centrosymmetric orthorhombic (Pbcn) HfO2 with Co dopants on 3.12% of the metal sites and dopant-compensating vacancies on 1.56% of the O sites (zero external stress, random alloy modelled by one Hf31CoO63 SQS) was studied in r2SCAN+rVV10, where its average Bader charge per Co atom equals 1.36 e, its average Bader charge per Hf atom equals 2.73 e and its average Bader charge per O atom equals -1.37 e.
Within r2SCAN+rVV10, Co:HfO2 in the antipolar Pbca phase, 6.25 cation% Co, with compensating V_O on 3.12% of O sites (zero external stress, random alloy modelled by one Hf30Co2O62 SQS) is found to have an average Bader charge per Co atom of 1.36 e, an average Bader charge per Hf atom of 2.72 e and an average Bader charge per O atom of -1.36 e.
Within r2SCAN+rVV10, Co:Hf0.5Zr0.5O2 in the antipolar Pbca phase, 6.25 cation% Co, with compensating V_O on 3.12% of O sites (zero external stress, random alloy modelled by one Hf15Zr15Co2O62 SQS) is found to have an average Bader charge per Co atom of 1.36 e, an average Bader charge per Hf atom of 2.72 e, an average Bader charge per Zr atom of 2.69 e and an average Bader charge per O atom of -1.35 e.
Within r2SCAN+rVV10, antipolar orthorhombic (Pbca) ZrO2 with Co on 9.38% of the cation sites and compensating vacancies on 4.69% of the O sites (stress-free, one quasi-random Zr29Co3O61 cell) is found to have an average Bader charge per Co atom of 1.37 e, an average Bader charge per Zr atom of 2.68 e and an average Bader charge per O atom of -1.34 e.
Within r2SCAN+rVV10, tetragonal (P42/nmc) Hf0.5Zr0.5O2 with Co on 9.38% of the cation sites and compensating vacancies on 4.69% of the O sites (stress-free, one quasi-random Zr15Hf14Co3O61 cell) is found to have an average Bader charge per Co atom of 1.36 e, an average Bader charge per Hf atom of 2.73 e, an average Bader charge per Zr atom of 2.69 e and an average Bader charge per O atom of -1.35 e.